{"formula": "In1 N8 Sc6 Y1", "sg": "C2/m, No. 12", "case": "O substitutional on N (next to 4 Sc and 2 Y), 1 in every 16 substituted", "xc": "OFR2", "remark": "doubtful: it includes the strain energy of another functional's geometry", "substitution energy [eV]": -2.80}
{"formula": "Ga2 N1 V3", "sg": "P4₁32, No. 213", "case": "F substitutional on N, 1 in every 4 substituted", "xc": "PET-MAD-S 1.6 (machine-learned potential)", "substitution energy [eV]": 0.40}
{"formula": "Mg1 Ni2 Zr1", "sg": "Amm2, No. 38", "xc": "SevenNet-0 (machine-learned potential)", "heat of formation [eV atom⁻¹]": -0.31}
{"formula": "perovskite InCrO₃", "case": "(0 0 1) face, 5.2 Å thick layer", "xc": "PBEsol+DMFT", "remark": "not the ground state", "theoretical band gap [eV]": 1.43}
{"formula": "Al1 Cu2 Pd1", "sg": "F4̄3m, No. 216", "case": "(1 1 0) face, 4.2 Å thick layer", "xc": "vdW-DF-cx", "workfunction [eV]": 4.79}
{"formula": "PbCdI4", "sg": "C2/m", "xc": "PET-OMat-S+D3(BJ) (machine-learned potential)", "heat of formation [eV atom⁻¹]": -0.89}
{"formula": "C7 Ta4 Zr3", "sg": "P1̄, No. 2", "case": "neutral C vacancy (site 1 of 4), 42-atom supercell", "xc": "DFT-r2SCAN", "average displacement of first-nearest-neighbor atoms away from the defect site [Å]": 0.135, "maximum atomic displacement in the host lattice [Å]": 0.147}
{"formula": "ordered Ta₀.₇₅Nb₀.₂₅Zn", "sg": "I4mm, No. 107", "xc": "DFT-HSE06", "density of states N(E) averaged over approximately EF ± 0.4 eV [states/eV per atom]": 0.630, "mixing energy relative to TaZn and NbZn in the P4/nmm structure [meV per atom]": -1.493}
{"formula": "Ca3 Ir1 Sn3", "sg": "C2/m, No. 12", "case": "(0 0 1) face, 14.3 Å thick layer", "xc": "DFT-r2SCAN", "specific surface energy [J/m²]": 0.76}
{"formula": "tin niobate", "sg": "C2/c, No. 15", "case": "(0 0 1) face, 8.3 Å thick layer", "xc": "DFT-HSE06", "specific surface energy [J/m²]": 0.63}
{"formula": "Ge2 N8 Si3 Zr1", "sg": "Imm2, No. 44", "case": "neutral N vacancy (next to 1 Ge, 2 Si and 1 Zr), 28-atom supercell", "xc": "DFT-HSE06", "theoretical largest Eg near the Fermi energy [eV]": 1.095, "theoretical HOMO-LUMO gap [eV]": 0.000}
{"formula": "Nb4GeC2Sb", "sg": "P-6m2", "xc": "PET-OMAD-S (machine-learned potential)", "frequency of the lowest Γ-point optical mode (negative values denote imaginary frequencies) [cm⁻¹]": 86.05}